BLYP gives S_{O} in tetragonal SnZrBa2O6 (I4/mmm) (1 in 18) (remark: doubtful: it includes the strain energy of another functional's geometry) an energy of substitution of 3.7 eV.
r2SCAN gives P_{O} (site 4 of 8) in monoclinic TiHf3O8 (Pm) (1 in 32) a total magnetic moment per cell of 1 μB and a maximum spin magnetic moment on a single atom of 0.355 μB.
r2SCAN gives the (100) face of tetragonal Ti2HfSi2 (P4/mbm) (3.4 Å film) a mean nearest-neighbor separation of 2.560 angstrom, a distance between the top and bottom atomic planes of the slab of 1.938 angstrom and a minimum distance between any two atoms of 2.401 angstrom.
LDA predicts that a (001) film of Ni2Al5 (about 10 Å thick, with In for the outermost Al) has a computed E_gap of 0.0 eV.
r2SCAN predicts that neutral V_{Ni} (4-fold site) in tetragonal Ni5CoS8 (I-4m2) (28-atom cell, from the pure elements) has an E_form of 1.6 eV.
LDA gives I_{S} (next to 4 Cd) in monoclinic ZnCd3S2Te2 (Pm) (1 in 8) (remark: doubtful: it includes the strain energy of another functional's geometry) an energy of substitution of 1.2 eV.
PET-OMAD-S (machine-learned potential) gives neutral V_{N} (next to 2 Mg, 3 Sc and 1 Ta) in monoclinic TaSc2MgN4 (P2/m) (32-atom cell, from the pure elements) an E_form of 3.8 eV.
OFR2 gives a neutral Se-on-Ti antisite (site 1 of 3) in ZrTi3C2Se2 (P3m1) (32-atom cell) a computed HOMO-LUMO gap of 0.000 eV.
r2SCAN gives the (001) face of tetragonal Zn4Rh2Y (P4_2/mnm) (10.3 Å film) a specific surface energy of 1.4 J/m².
HSE06 gives neutral V_{Ni} (site 2 of 4) in rhombohedral Au3Ni8Sc (R3m) (36-atom cell) a density of states N(E) averaged over approximately EF ± 0.4 eV of 0.589 states/eV per atom.
r2SCAN predicts that rhombohedral Nb3TaZn2N8 (R-3m) (remark: doubtful: the cell and its end members may not have kept one structure) has an E_mix (ref. ZnTa2N4 and ZnNb2N4, both Fd-3m) of 0.632 meV per atom.
MACE-MPA-0+D3(BJ) (machine-learned potential) gives Pt_{Zn} in orthorhombic Zn2PN3 (Cmc2_1) (1 in 12) an energy of substitution of 3.3 eV.
HSE06 predicts that BaCaBi (P4/nmm) has a bulk elastic modulus of 22 GPa.
BEEF-vdW gives P substituting for S (site 1 of 3) in TiPt4S3Se7 (P3m1) (1 in 9) (remark: doubtful: it includes the strain energy of another functional's geometry) an energy of substitution of 0.5 eV.
r2SCAN gives tetragonal PdRh4Ti3 (P4/mmm) an average volume per atom of 15 Å³ per atom.
SevenNet-0 (machine-learned potential) predicts that orthorhombic Rh20CrV3 (Fmm2) has an isotropic aggregate VS of 2.216 km/s and a Debye temperature from elastic constants of 309.4 K.